Calculated properties

According to r²SCAN, tetragonal tantalum trialuminide [I4/mmm, #139] (D022 structure, in biaxial tension in (100), equal strains in the plane, free along its normal) has a minimum acoustic tensor eigenvalue ρv² under 6% biaxial strain of 50.2 GPa and a minimum acoustic tensor eigenvalue ρv² under 8% biaxial strain of 30.8 GPa.
According to r²SCAN, trigonal trisilicon tetranitride [P31c, #159] (α-Si3N4-type structure, in tension along [0001], other stresses relaxed) has an effective elastic modulus of the slowest sound wave at tensile strain ε = 22.5% of 54.2 GPa.
At the r²SCAN level, cubic zirconium(III) nitride [Fm-3m, #225] (in uniaxial strain normal to (100), lateral lattice held) (remark: past the first instability in r2SCAN) shows an effective elastic modulus of the slowest sound wave at tensile strain ε = 12% of 23.7 GPa.
At the r²SCAN level, cubic aluminum monophosphide [F-43m, #216] (in shear on (111) along [1-10], other stresses relaxed) shows a minimum eigenvalue of the acoustic tensor at 31.5% shear strain of 4.7 GPa.
At the r²SCAN level, tetragonal dititanium nitride [P4<sub>2</sub>/mnm, #136] (anti-rutile-type structure, in tension along [001], other stresses relaxed) shows an effective elastic modulus of the slowest sound wave at tensile strain ε = 22.5% of 22.9 GPa.